DFT results

Formula  Space group  System  Theory  Remark  Result
TiMoSi(001) surface  Pnma  d_slab = 16.1 Å  HSE06  doubtful: it includes the strain energy of another functional's geometry  surface formation energy 2.70 J m-2
In₆P₅As  P4̄m2  -  r2SCAN  -  calculated largest spacing between adjacent energy levels near the Fermi level 0.839 eV; calculated energy gap between occupied and unoccupied states 0.839 eV
Mg₃S₂Te  Cm  -  HSE06  -  formation energy per atom -1.33 eV/atom
Zn3V2O8  Cmce  Pt substituting for V, 1 in 4  PBEsol+U  -  net spin magnetization integrated over the cell 1 μ_B; largest local spin magnetic moment μ_spin 0.460 μ_B
LaCo₂AsN(100) surface  Cmcm  d_slab = 5.6 Å  HSEsol  -  net spin moment 0.76 μB/atom
IrRh₂Al₃(110) surface  P4/mmm  d_slab = 8.4 Å  r2SCAN  -  electronic density of states near the Fermi level (within about 0.2 eV) 0.405 states/eV per atom
BaLa2Co  P-3m1  (11-20) surface, 6.1 Å film  r2SCAN  -  vacuum work function 2.44 eV
MgLa₂YO  P4/mmm  neutral magnesium-site vacancy, 40-atom simulation cell  r2SCAN  -  electronic density of states near the Fermi level (within about 0.4 eV) 0.843 states/eV per atom
Ir₂Pd₃(101̄1) surface  R3̄m  d_slab = 4.7 Å  r2SCAN  -  surface formation energy 2.12 J m-2
Hf2Zr2SnS10  C2/m  sheet, 2 layers  HSE06+D3(BJ)  -  conduction-band effective mass 0.44 m0
Ca₂GaSi(010) surface  Amm2  d_slab = 6.6 Å  vdW-DF-cx  -  electronic density of states near the Fermi level (within about 0.2 eV) 0.593 states/eV per atom
ordered Hf₀.₅Zr₀.₅SSe  -  arsenic on the sulfur site (next to 2 Hf and 1 Zr) in a sheet, site fraction 1/12  r2SCAN  -  calculated largest spacing between adjacent energy levels near the Fermi level 0.962 eV; calculated energy gap between occupied and unoccupied states 0.000 eV